GGA-PBEsol predicts that CuIr7 (space group Fm-3m) has a calculated electronic band gap of 0.00 eV.
HSE06 predicts that RhKCs2Cl6 (space group Fm-3m) has a calculated electronic band gap of 3.28 eV.